Calculated properties

C13H17Br2N5O2Pt [P-1]
functional: M05-2X
computed smallest direct gap: 5.994 eV

tetragonal PbPd5Sb [P4/mmm]
functional: PBEsol
density of states within about 0.2 eV of the Fermi level: 0.394 states/eV per atom